DFT results

compound & space group & functional & remark & ⟨v$_F$⟩ [10⁵ m/s] \\
\hline
LuLaO$_2$ & #166 & SG4 & doubtful & 4.464 \\